Simulation summary

crystal	case	theory	remark	log10 of the desorption rate constant in s⁻¹ (200 °C)	log10 of the desorption rate constant in s⁻¹ (300 °C)	log10 of the desorption rate constant in s⁻¹ (400 °C)
RuCl2(CO)3 adsorbed on the Al-terminated RuAl(100) surface	-	detailed balance with unit sticking on r2SCAN+rVV10//rev-vdW-DF2	the same calculation in rev-vdW-DF2 missed its lab check on binding energies; some starts fell apart, so it may be short-lived	-30.1	-21.7	-15.9
cymene adsorbed on Ru(10-15)	cymene: p-cymene	detailed balance with unit sticking on rev-vdW-DF2	this method missed its lab check on binding energies	-11.4	-6.0	-2.2